Computed values

An In atom (bonded to 5 O at 2.00 to 2.33 Å) in reduced-density amorphous InGaZnO4 (ρ = 5.24 g cm⁻³) (non-defective cell, melt-quench realization 5) was studied in DFT-r2SCAN (remark: such values missed their lab check, which had only other elements; a learned potential made the glass), where its C_Q (e²qQ/h) of ¹¹⁵In equals -325 MHz and its η (EFG) equals 0.33.